Calculated properties

Calculations on MgCd2CoO4 in P3m1 with PBEsol+U (remark: not the ground state) yield a magnetic moment of 0.37 μB/atom.
Calculations on an isolated sheet of WTe$_{2}$ (+3% biaxial strain in its plane) with PET-OMAD-S (machine-learned potential) (remark: without LO-TO splitting) yield a highest zone-center phonon of 235 cm-1.
With PBEsol, we obtain for CrNbCSi in R3m, #160 a density of 6.300 g/cm³, a mean distance to the nearest neighbour of 2.163 Å, a lattice constant a of 2.969 Å, a lattice constant c of 19.16 Å and a mean distance from the Cr site to its 3 nearest neighbours of 1.944 Å.
With HSE06, we obtain for LaYSc2O6 in Cm a calculated smallest direct gap of 4.949 eV.